Calculated properties

1. tetragonal CaCu₂O₄ (space group I4₁/a): r²SCAN strongest infrared line 655 cm-1, strongest infrared line's intensity 772 km/mol, total infrared intensity 2637 km/mol, highest polar longitudinal frequency 691 cm-1
2. tetragonal MgCdSn₂As₄ (space group I-4): r2SCAN+rVV10 and r2SCAN strongest infrared line 286 cm-1, strongest infrared line's intensity 557 km/mol, total infrared intensity 1645 km/mol, highest polar longitudinal frequency 299 cm-1
3. cubic Ca₃LaAs₃ (space group P2₁3): r2SCAN+rVV10 and r2SCAN strongest infrared line 182 cm-1, strongest infrared line's intensity 1084 km/mol, total infrared intensity 2967 km/mol, highest polar longitudinal frequency 240 cm-1
4. monoclinic SrCa₂MgF₈ (space group P2/m): r²SCAN strongest infrared line 264 cm-1, strongest infrared line's intensity 742 km/mol, total infrared intensity 3186 km/mol, highest polar longitudinal frequency 497 cm-1
5. monoclinic tribarium tungstate (space group C2/m): r²SCAN strongest infrared line 308 cm-1, strongest infrared line's intensity 1805 km/mol, total infrared intensity 11282 km/mol, highest polar longitudinal frequency 674 cm-1
6. hexagonal elpasolite Cs₂NaAlF₆ (space group R-3m): r²SCAN strongest infrared line 543 cm-1, strongest infrared line's intensity 709 km/mol, total infrared intensity 2240 km/mol, highest polar longitudinal frequency 636 cm-1
7. cubic barium hexafluorostannate (space group Fm-3m): r²SCAN strongest infrared line 546 cm-1, strongest infrared line's intensity 1322 km/mol, total infrared intensity 1802 km/mol, highest polar longitudinal frequency 607 cm-1
8. orthorhombic Cs₂PdSb₂ (space group Cmcm): r2SCAN+rVV10 and r2SCAN strongest infrared line 130 cm-1, strongest infrared line's intensity 32.7 km/mol, total infrared intensity 214 km/mol, highest polar longitudinal frequency 228 cm-1
9. tetragonal calcium hydride iodide (space group P4/nmm): r2SCAN+rVV10 and r2SCAN strongest infrared line 802 cm-1, strongest infrared line's intensity 2153 km/mol, total infrared intensity 3267 km/mol, highest polar longitudinal frequency 1062 cm-1
10. orthorhombic BiCuO₃ (space group Pnma): r²SCAN strongest infrared line 653 cm-1, strongest infrared line's intensity 498 km/mol, total infrared intensity 2708 km/mol, highest polar longitudinal frequency 704 cm-1
11. tetragonal Ba₂InMoO₆ (space group I4/mmm): r2SCAN+U and HSE06 strongest infrared line 549 cm-1, strongest infrared line's intensity 2980 km/mol, total infrared intensity 11669 km/mol, highest polar longitudinal frequency 766 cm-1
12. KCuC2 (space group P42/mmc): r²SCAN strongest infrared line 274 cm-1, strongest infrared line's intensity 106 km/mol, total infrared intensity 289 km/mol, highest polar longitudinal frequency 684 cm-1
13. tetragonal Tl₃PbCl₅ (space group P4₁): r2SCAN+rVV10 and r2SCAN strongest infrared line 96 cm-1, strongest infrared line's intensity 321 km/mol, total infrared intensity 1845 km/mol, highest polar longitudinal frequency 204 cm-1
14. dysprosium orthoaluminate perovskite: r²SCAN strongest infrared line 445 cm-1, strongest infrared line's intensity 755 km/mol, total infrared intensity 4118 km/mol, highest polar longitudinal frequency 759 cm-1
15. orthorhombic caesium metavanadate (space group Pbcm): r²SCAN strongest infrared line 687 cm-1, strongest infrared line's intensity 1587 km/mol, total infrared intensity 3427 km/mol, highest polar longitudinal frequency 999 cm-1
16. hexagonal La₃(TeO₆)(BO₃) (space group P6₃): r²SCAN strongest infrared line 1302 cm-1, strongest infrared line's intensity 2309 km/mol, total infrared intensity 11536 km/mol, highest polar longitudinal frequency 1336 cm-1